At the optB88-vdW//r2SCAN+rVV10 level, the reaction [C4H9O3P]H* + Ru(EtCp)2 → [C4H9O3P]Ru(EtCp)* + EtCpH (Ru(EtCp)2 = bis(ethylcyclopentadienyl)ruthenium) at a full inhibitor layer of butylphosphonic acid (bound by BuPO3H2 + OH* → PC4H10O3* + H2O; 3.4 per nm²) on amorphous SiO$_2$ with 4.1 OH/nm² (slab cell with a surface area of 1.45 nm²) (remark: not checked against measurements; from a constrained structure, not a true saddle; one patch of a glass that a learned potential made; the slab has a lower form) shows an energy of the transition state with respect to the separated reactants of 1.68 eV and an energy barrier with respect to the adsorbed state of 2.84 eV.